compound & space group & case & method & result \\
\hline
HfTi$_{3}$CN & Amm2, orthorhombic & neutral antisite carbon on the nitrogen sublattice (CN), simulation box of 24 atoms & DFT-PBEsol & density of states within about 0.4 eV of the Fermi energy 0.584 states/eV per atom \\
TaV & Pm$\bar{3}$m, cubic & - & DFT-PBEsol & density of states within about 0.4 eV of the Fermi energy 1.521 states/eV per atom; directionally averaged bare plasma frequency 8.386 eV; ρ$_{0λ}$ averaged over transport directions 3.777 10⁻¹⁶ Ω m²; enthalpy of mixing ΔH$_{mix}$ with respect to pure Im$\bar{3}$m vanadium and Im$\bar{3}$m tantalum 25.18 meV per atom \\
Ta2W2CN3 & P3m1 & - & DFT-PBEsol & density of states within about 0.4 eV of the Fermi energy 0.232 states/eV per atom \\
CrMoN$_{2}$ & P6$_{3}$/mmc, hexagonal & - & DFT-PBE & density of states within about 0.4 eV of the Fermi energy 0.629 states/eV per atom \\